Computed values

formula; symmetry; case; theory; result
Ag2TeF6; P-31m; -; AM05; volume 16 Å³/atom
TiOsAl2; F-43m; -; LAK; volume 15 Å³/atom
AlBN2; Pmn21; (100)-plane biaxial strain: +2%; LDA; calculated band gap 3.9 eV
NbSiC; P4/nmm; -; PBEsol; volume 12 Å³/atom